Computed values

| Formula | Space group | Theory | Result |
|---|---|---|---|
| BaSc2Ag3 | P4/mmm | DFT (PBEsol) | density of states within about 0.2 eV of the Fermi level 0.757 states/eV per atom; Drude plasma energy (mean over directions) 4.046 eV; Drude plasma energy (in the basal plane) 4.479 eV; Drude plasma energy (along c) 3.000 eV; resistivity times mean free path, ρλ (mean over directions) 14.23 10⁻¹⁶ Ω m²; resistivity times mean free path, ρλ (in the basal plane) 11.89 10⁻¹⁶ Ω m² |
| LaTa2Ir2 | I4/mmm | vdW-DF2 | density of states within about 0.2 eV of the Fermi level 0.659 states/eV per atom |